Simulation summary

amorphous SiBCN with 8 at.% H (Si₂₈B₂₄N₅₄C₈H₁₀ model), reaction B-N + CH3OH → B-OCH3 + H-N of one molecule with one B-N bond, at one 1.47 Å B–N bond chosen for a low-energy product, with the attacked B bonded to 3 N and the leaving N bonded to 3 B at 96° and 118° to the bond, in the product by r2SCAN+rVV10 (remark: the glass is a bond-switching model; the molecule splits at another bond first; the attacked bond doesn't fully break) → Bader charge of the attacked B 2.32 e, Bader charge of the leaving N -1.91 e, Bader charge of the molecule's O -1.37 e, Bader charge of the transferred H 0.43 e